Relaxed structures from a DFT study of the reaction NMe2* + H* → HNMe2 (ligand's removal by adsorbed hydrogen; following HNMe2 → NMe2* + H*) on bare Ta(110)

They can include metastable forms and reference structures, such as a clean host or a free molecule. Learned potentials proposed many of the starting structures, and made any amorphous part.

A slab (C2H7NTa64), relaxed in r2SCAN+rVV10 with the first 32 atoms held:
74
Lattice="11.4097 0 0 -3.8032 10.7572 0 0 0 22.5" pbc="T T F"
Ta 0.951 1.345 6
Ta 3.803 1.345 6
Ta 6.656 1.345 6
Ta 9.508 1.345 6
Ta 0 4.034 6
Ta 2.852 4.034 6
Ta 5.705 4.034 6
Ta 8.557 4.034 6
Ta -0.951 6.723 6
Ta 1.902 6.723 6
Ta 4.754 6.723 6
Ta 7.606 6.723 6
Ta -1.902 9.412 6
Ta 0.951 9.412 6
Ta 3.803 9.412 6
Ta 6.656 9.412 6
Ta 0 0 8.329
Ta 2.852 0 8.329
Ta 5.705 0 8.329
Ta 8.557 0 8.329
Ta -0.951 2.689 8.329
Ta 1.902 2.689 8.329
Ta 4.754 2.689 8.329
Ta 7.606 2.689 8.329
Ta -1.902 5.379 8.329
Ta 0.951 5.379 8.329
Ta 3.803 5.379 8.329
Ta 6.656 5.379 8.329
Ta -2.852 8.068 8.329
Ta 0 8.068 8.329
Ta 2.852 8.068 8.329
Ta 5.705 8.068 8.329
Ta 0.945 1.342 10.642
Ta 3.8 1.338 10.644
Ta 6.662 1.334 10.643
Ta 9.513 1.354 10.625
Ta 0.004 4.04 10.639
Ta 2.85 4.022 10.63
Ta 8.567 4.039 10.642
Ta -0.955 6.729 10.646
Ta 7.609 6.734 10.648
Ta -1.908 9.416 10.643
Ta 0.945 9.406 10.645
Ta 6.659 9.421 10.637
Ta 5.711 4.036 10.653
Ta 1.898 6.712 10.652
Ta 4.756 6.73 10.694
Ta 3.803 9.403 10.681
Ta 2.808 0.03 12.893
Ta 8.543 0.069 12.859
Ta -0.939 2.691 12.876
Ta 1.904 2.708 12.88
Ta 4.758 2.662 12.884
Ta 7.624 2.676 12.877
Ta 3.874 5.261 12.852
Ta -1.87 5.364 12.889
Ta 0.953 5.415 12.921
Ta 6.743 5.387 12.875
Ta -2.854 8.072 12.908
Ta -0.028 8.096 12.896
Ta 7.607 10.729 12.881
Ta 1.858 10.755 12.863
Ta 2.814 8.022 13.006
Ta 5.729 8.104 12.991
H 1.312 7.099 14.027
N 4.276 8.015 14.681
H 4.433 5.883 15.001
H 4.132 10.131 15.062
C 4.319 6.831 15.56
C 4.219 9.172 15.6
H 3.408 6.754 16.165
H 5.191 6.863 16.226
H 3.332 9.118 16.245
H 5.116 9.221 16.226

A slab (C2H7NTa64), relaxed in r2SCAN+rVV10 with the first 32 atoms held:
74
Lattice="11.4097 0 0 -3.8032 10.7572 0 0 0 22.5" pbc="T T F"
Ta 0.951 1.345 6
Ta 3.803 1.345 6
Ta 6.656 1.345 6
Ta 9.508 1.345 6
Ta 0 4.034 6
Ta 2.852 4.034 6
Ta 5.705 4.034 6
Ta 8.557 4.034 6
Ta -0.951 6.723 6
Ta 1.902 6.723 6
Ta 4.754 6.723 6
Ta 7.606 6.723 6
Ta -1.902 9.412 6
Ta 0.951 9.412 6
Ta 3.803 9.412 6
Ta 6.656 9.412 6
Ta 0 0 8.329
Ta 2.852 0 8.329
Ta 5.705 0 8.329
Ta 8.557 0 8.329
Ta -0.951 2.689 8.329
Ta 1.902 2.689 8.329
Ta 4.754 2.689 8.329
Ta 7.606 2.689 8.329
Ta -1.902 5.379 8.329
Ta 0.951 5.379 8.329
Ta 3.803 5.379 8.329
Ta 6.656 5.379 8.329
Ta -2.852 8.068 8.329
Ta 0 8.068 8.329
Ta 2.852 8.068 8.329
Ta 5.705 8.068 8.329
Ta 0.949 1.34 10.644
Ta 3.801 1.339 10.643
Ta 9.509 1.336 10.64
Ta 6.659 1.353 10.621
Ta 0.002 4.026 10.621
Ta 2.854 4.038 10.643
Ta 5.708 4.039 10.649
Ta 8.564 4.036 10.65
Ta -0.957 6.717 10.631
Ta 7.606 6.727 10.649
Ta -1.906 9.407 10.645
Ta 3.81 9.42 10.638
Ta 6.658 9.409 10.641
Ta 1.903 6.73 10.685
Ta 4.759 6.727 10.659
Ta 0.946 9.413 10.693
Ta 2.786 0.008 12.866
Ta 11.374 0.007 12.886
Ta 5.689 0.106 12.889
Ta 7.609 2.643 12.882
Ta -0.936 2.699 12.876
Ta 1.91 2.703 12.878
Ta 4.758 2.684 12.875
Ta 0.97 5.293 12.863
Ta 6.734 5.33 12.881
Ta -1.88 5.422 12.879
Ta 3.881 5.39 12.909
Ta 5.708 8.038 12.936
Ta 8.53 8.088 12.903
Ta 4.77 10.731 12.876
Ta -0.058 8.036 12.98
Ta 2.87 8.103 12.97
H 4.244 7.075 14.015
N 1.388 8.106 14.652
H 1.176 10.238 14.957
H 1.527 5.994 15.057
C 1.353 9.298 15.521
C 1.442 6.959 15.583
H 2.283 9.41 16.088
H 0.545 6.919 16.211
H 2.332 7.018 16.223
H 0.507 9.252 16.22

A slab (C2H7NTa64), relaxed in r2SCAN+rVV10 with the first 32 atoms held:
74
Lattice="11.4097 0 0 -3.8032 10.7572 0 0 0 22.5" pbc="T T F"
Ta 0.951 1.345 6
Ta 3.803 1.345 6
Ta 6.656 1.345 6
Ta 9.508 1.345 6
Ta 0 4.034 6
Ta 2.852 4.034 6
Ta 5.705 4.034 6
Ta 8.557 4.034 6
Ta -0.951 6.723 6
Ta 1.902 6.723 6
Ta 4.754 6.723 6
Ta 7.606 6.723 6
Ta -1.902 9.412 6
Ta 0.951 9.412 6
Ta 3.803 9.412 6
Ta 6.656 9.412 6
Ta 0 0 8.329
Ta 2.852 0 8.329
Ta 5.705 0 8.329
Ta 8.557 0 8.329
Ta -0.951 2.689 8.329
Ta 1.902 2.689 8.329
Ta 4.754 2.689 8.329
Ta 7.606 2.689 8.329
Ta -1.902 5.379 8.329
Ta 0.951 5.379 8.329
Ta 3.803 5.379 8.329
Ta 6.656 5.379 8.329
Ta -2.852 8.068 8.329
Ta 0 8.068 8.329
Ta 2.852 8.068 8.329
Ta 5.705 8.068 8.329
Ta 0.955 1.348 10.643
Ta 9.515 1.344 10.621
Ta 3.808 1.351 10.644
Ta 6.658 1.352 10.632
Ta 0.009 4.035 10.64
Ta 2.856 4.032 10.64
Ta 5.702 4.033 10.648
Ta 8.559 4.026 10.649
Ta -0.956 6.717 10.621
Ta 1.9 6.715 10.639
Ta 7.604 6.718 10.649
Ta -1.896 9.415 10.644
Ta 6.654 9.41 10.643
Ta 4.753 6.716 10.66
Ta 0.951 9.416 10.691
Ta 3.797 9.409 10.683
Ta 8.647 0.008 12.867
Ta 2.825 0.059 12.869
Ta 1.881 2.718 12.887
Ta 4.726 2.707 12.901
Ta 7.573 2.65 12.878
Ta 10.453 2.669 12.877
Ta 6.73 5.318 12.88
Ta -1.853 5.39 12.882
Ta 0.984 5.369 12.878
Ta 3.831 5.385 12.935
Ta -0.098 8.048 12.884
Ta 5.726 7.992 12.91
Ta -2.842 8.065 12.876
Ta 7.598 10.742 12.879
Ta 5.711 0.059 12.98
Ta 2.833 8.041 12.973
H 4.259 7.085 14.016
N 2.335 9.436 14.655
H 0.266 8.884 14.968
H 4.364 10.049 15.054
C 1.207 9.061 15.529
C 3.431 9.786 15.581
H 1.431 8.158 16.106
H 3.693 8.931 16.219
H 0.953 9.876 16.218
H 3.157 10.639 16.212

A slab (C2H7NTa64), relaxed in r2SCAN+rVV10 with the first 32 atoms held:
74
Lattice="11.4097 0 0 -3.8032 10.7572 0 0 0 22.5" pbc="T T F"
Ta 0.951 1.345 6
Ta 3.803 1.345 6
Ta 6.656 1.345 6
Ta 9.508 1.345 6
Ta 0 4.034 6
Ta 2.852 4.034 6
Ta 5.705 4.034 6
Ta 8.557 4.034 6
Ta -0.951 6.723 6
Ta 1.902 6.723 6
Ta 4.754 6.723 6
Ta 7.606 6.723 6
Ta -1.902 9.412 6
Ta 0.951 9.412 6
Ta 3.803 9.412 6
Ta 6.656 9.412 6
Ta 0 0 8.329
Ta 2.852 0 8.329
Ta 5.705 0 8.329
Ta 8.557 0 8.329
Ta -0.951 2.689 8.329
Ta 1.902 2.689 8.329
Ta 4.754 2.689 8.329
Ta 7.606 2.689 8.329
Ta -1.902 5.379 8.329
Ta 0.951 5.379 8.329
Ta 3.803 5.379 8.329
Ta 6.656 5.379 8.329
Ta -2.852 8.068 8.329
Ta 0 8.068 8.329
Ta 2.852 8.068 8.329
Ta 5.705 8.068 8.329
Ta 0.942 1.34 10.642
Ta 9.503 1.338 10.639
Ta 6.659 1.356 10.629
Ta -0.006 4.024 10.625
Ta 2.846 4.045 10.643
Ta 5.707 4.041 10.644
Ta 8.563 4.037 10.642
Ta -0.953 6.715 10.637
Ta 4.76 6.73 10.644
Ta 7.613 6.72 10.643
Ta -1.904 9.402 10.648
Ta 6.66 9.406 10.647
Ta 3.798 1.343 10.653
Ta 1.902 6.734 10.679
Ta 0.949 9.404 10.694
Ta 3.808 9.423 10.652
Ta 11.381 0.015 12.888
Ta 5.637 0.115 12.852
Ta 1.886 2.702 12.876
Ta 4.749 2.716 12.884
Ta 7.605 2.673 12.878
Ta 10.447 2.686 12.875
Ta 0.965 5.31 12.857
Ta 6.697 5.347 12.894
Ta -1.901 5.406 12.883
Ta 3.847 5.382 12.862
Ta 5.735 8.039 12.893
Ta -2.85 8.065 12.907
Ta 4.753 10.721 12.922
Ta -1.034 10.752 12.876
Ta -0.024 8.026 12.993
Ta 2.889 8.117 13.008
H 4.395 9.035 14.027
N 1.426 8.132 14.683
H 1.241 10.265 14.989
H 1.579 6.02 15.078
C 1.492 6.982 15.611
C 1.376 9.322 15.554
H 2.292 9.416 16.15
H 0.597 6.935 16.24
H 0.511 9.283 16.228
H 2.381 7.046 16.252

A slab (C2H7NTa64), relaxed in r2SCAN+rVV10 with the first 32 atoms held:
74
Lattice="11.4097 0 0 -3.8032 10.7572 0 0 0 25" pbc="T T F"
Ta 0.951 1.345 6
Ta 3.803 1.345 6
Ta 6.656 1.345 6
Ta 9.508 1.345 6
Ta 0 4.034 6
Ta 2.852 4.034 6
Ta 5.705 4.034 6
Ta 8.557 4.034 6
Ta -0.951 6.723 6
Ta 1.902 6.723 6
Ta 4.754 6.723 6
Ta 7.606 6.723 6
Ta -1.902 9.412 6
Ta 0.951 9.412 6
Ta 3.803 9.412 6
Ta 6.656 9.412 6
Ta 0 0 8.329
Ta 2.852 0 8.329
Ta 5.705 0 8.329
Ta 8.557 0 8.329
Ta -0.951 2.689 8.329
Ta 1.902 2.689 8.329
Ta 4.754 2.689 8.329
Ta 7.606 2.689 8.329
Ta -1.902 5.379 8.329
Ta 0.951 5.379 8.329
Ta 3.803 5.379 8.329
Ta 6.656 5.379 8.329
Ta -2.852 8.068 8.329
Ta 0 8.068 8.329
Ta 2.852 8.068 8.329
Ta 5.705 8.068 8.329
Ta 0.942 1.34 10.641
Ta 9.504 1.338 10.639
Ta 6.659 1.356 10.629
Ta -0.006 4.024 10.625
Ta 2.846 4.045 10.642
Ta 5.708 4.041 10.644
Ta 8.564 4.037 10.642
Ta -0.953 6.715 10.636
Ta 4.76 6.73 10.644
Ta 7.613 6.72 10.643
Ta -1.904 9.402 10.647
Ta 6.66 9.406 10.647
Ta 3.798 1.343 10.653
Ta 1.902 6.734 10.681
Ta 0.949 9.405 10.695
Ta 3.808 9.424 10.652
Ta 11.382 0.015 12.887
Ta 5.637 0.117 12.854
Ta 1.886 2.703 12.875
Ta 4.748 2.717 12.884
Ta 7.604 2.673 12.878
Ta 10.447 2.684 12.876
Ta 0.964 5.31 12.859
Ta 6.698 5.347 12.894
Ta -1.9 5.406 12.882
Ta 3.846 5.381 12.862
Ta 5.735 8.037 12.893
Ta -2.85 8.066 12.907
Ta 4.754 10.721 12.922
Ta -1.035 10.751 12.876
Ta -0.025 8.025 12.992
Ta 2.89 8.12 13.009
H 4.396 9.035 14.027
N 1.426 8.128 14.682
H 1.223 10.258 14.989
H 1.597 6.018 15.074
C 1.498 6.978 15.608
C 1.37 9.317 15.554
H 2.287 9.419 16.146
H 0.6 6.921 16.234
H 0.508 9.271 16.232
H 2.383 7.048 16.254
